* PbV2O6 (lead metavanadate) (space group P-31m, no. 162): r2SCAN density 5.913 g/cm³, mean distance to the nearest neighbour 1.938 Å, lattice constant a 4.978 Å, lattice constant c 5.300 Å, mean distance from the V site to its 6 nearest neighbours 1.865 Å [measured: PbV2O6 (Pnma): density 5.88 g/cm³]